Computed values

formula & space group & case & functional & separation between the oxygen atom and each of its 3 nearest gallium atoms [Å] & O–Ga bond-stretching stiffness for each of the 3 Ga atoms closest to O [eV/Å²] & 4th shortest O–Ga interatomic distance [Å] & O–Ga stretching force constant for the 4th nearest Ga atom [eV/Å²] \\
\hline
zinc blende gallium arsenide & F$\bar{4}$3m & oxygen incorporated on the arsenic sublattice, charge +1 & HSE06 & 2.02 & 3.5 & 3.47 & -0.6 \\